Calculated properties

Task: estimate the r²SCAN+rVV10 result for the reaction Si-H* + WCl5 → Si-WCl4* + HCl (ligand exchange on a hydrogen-ended surface) on H:Si(100)-2×1 with both atoms of every dimer singly terminated (1.18 nm² cell).
Answer: change in the cell's outward dipole (at the transition state, from the surface before the step) -0.26 e Å, Hirshfeld charge of the reacting Si atom (at the transition state) -0.04 e, Hirshfeld charge of the reacting H atom (at the transition state) -0.01 e, Hirshfeld charge of the reacting W atom (at the transition state) 0.65 e, Hirshfeld charge of the reacting Cl atom (at the transition state) -0.05 e and change in the cell's outward dipole (after the step, with any gaseous product gone, from the surface before the step) -0.18 e Å

Task: estimate the r²SCAN+rVV10 result for the reaction GeCl3* + H* → GeCl2* + HCl(g) (elimination from an adsorbed fragment; the group's Cl leaves with the other site's H) at neighbouring atoms of two dimers in one row (Ge-GeCl3 and Ge-H) on otherwise hydrogen-covered, 2×1-reconstructed (001) surface of silicon (2.36 nm² cell) (remark: the path's product lies well above the lowest).
Answer: change in the cell's outward dipole (after the step, with any gaseous product gone, from the surface before the step) 0.05 e Å

Q: What does r²SCAN+rVV10 give for the etch step HCl(g) → Cl (on 1 In) + H (on 1 As) (HCl splitting its H-Cl bond, starting over In and As) on bare In0.5Ga0.5As(110) (1.46 nm² cell) (remark: the alloy is an ordered stand-in)?
A: The change in the cell's outward dipole (with the products adsorbed, from the surface before the step) is -0.25 e Å.

Task: estimate the r²SCAN+rVV10 result for a neutral N atom on Si's site in H-covered Si(001)-2×1, strained by −3.0% in its plane (2.22 nm² cell) (remark: includes a rearrangement of the surface; the dopant has lost some of that site's bonds).
Answer: change in the cell's outward dipole (with N in the second atomic layer, from the slab with N in the ninth atomic layer) 0.04 e Å

Task: estimate the r²SCAN+rVV10 result for the etch step (*O)3Si(OH) + HCl(g) → (*O)2SiCl(OH) + *OH (HCl breaking the Si-O back bond) on a-SiO2 (1.4 free OH nm⁻²) (at the Si that starts bonded to O at 1.62, O at 1.63, O at 1.65 and O at 1.66 Å, whose 1.66 Å bond breaks, 1.45 nm² cell) (remark: one patch of a glass that a learned potential made; one site of one small amorphous model; the surface is metastable, as it has a lower form).
Answer: change in the cell's outward dipole (with the products adsorbed, from the surface before the step) 0.03 e Å

Q: What does r²SCAN+rVV10 give for the reaction Si2H6(g) → SiH3* + SiH3* (dissociative adsorption; SiH3 goes to the Al adatom and SiH3 to the Al rest atom) at an adatom and the nearest rest atom (bare Al and bare Al) on clean AlN(0001)-(2×2) surface with Al adatoms (1.00 nm² cell) (remark: the saddle may be that of another motion)?
A: The change in the cell's outward dipole (at the transition state, from the surface before the step) is 0.21 e Å.

Task: estimate the r²SCAN+rVV10 result for the etch step *ZrBr + HBr(g) → *ZrBr-Br + H (on 1 O), where Br is shared with Zr (HBr splitting its H-Br bond; once the site has reacted with 1 HBr) on bare monoclinic ZrO2(001) (1.07 nm² cell) (remark: the saddle may be that of another motion; the surface is metastable, as it has a lower form).
Answer: change in the cell's outward dipole (at the transition state, from the surface before the step) 0.08 e Å

Q: What does r²SCAN+rVV10 give for the etch step (*Ge)(*GeH)2GeF + F2(g) → (*Ge)(*GeH)GeF2 + *GeHF (F2 breaking the Ge-Ge chain bond) on Ge(110) surface with each topmost Ge atom bonded to one H atom (1.36 nm² cell) (remark: the molecule's second half may instead land elsewhere or escape)?
A: The change in the cell's outward dipole (with the products adsorbed, from the surface before the step) is -0.11 e Å.

Q: What does r²SCAN+rVV10 give for the reaction O-InEt2* + H2O → O-InEt(OH)* + C2H6 (co-reactant's ligand exchange; following O-H* + InEt3 → O-InEt2* + C2H6; the grafted In is bonded to two O of the surface) on OH-covered a-InGaZnO4 with 6.9 OH sites per nm² (1.16 nm² cell) (remark: one patch of a glass that a learned potential made; other bonds change too)?
A: The change in the cell's outward dipole (at the transition state, from the surface before the step) is 0.37 e Å, the highest occupied level of the slab (after the step, with any gaseous product gone, relative to vacuum) is -5.18 eV, the lowest unoccupied level of the slab (after the step, with any gaseous product gone, relative to vacuum) is -3.20 eV and the change in the cell's outward dipole (after the step, with any gaseous product gone, from the surface before the step) is 0.44 e Å.

Q: What does r²SCAN+rVV10 give for the etch step *GaF + *NH + HF(g) + HF(g) → *GaF-F + *NH-H + HF(g) (HF splitting its H-F bond over GaF and NH, with a second HF as the proton's relay) on GaN(10-10), with one F on each top Ga and one H on each top N (0.99 nm² cell)?
A: The change in the cell's outward dipole (after the step, with any gaseous product gone, from the surface before the step) is -0.09 e Å.

Q: What does r²SCAN+rVV10 give for the reaction O-H* + Zr(NMe2)4 → O-Zr(NMe2)3* + HNMe2 (first ligand exchange) on hydroxylated monoclinic-phase HfO2(001) at 7.6 bridging OH per nm² (1.06 nm² cell)?
A: The change in the cell's outward dipole (after the step, with any gaseous product gone, from the surface before the step) is 0.26 e Å.

Q: What does r²SCAN+rVV10 give for the etch step *Ga + *SbH2 + HBr(g) → *Ga-Br + SbH3(g) (HBr turning SbH2 into SbH3; once the site has reacted with 2 HBr) on bare GaSb(110) (1.58 nm² cell)?
A: The change in the cell's outward dipole (after the step, with any gaseous product gone, from the surface before the step) is -0.27 e Å.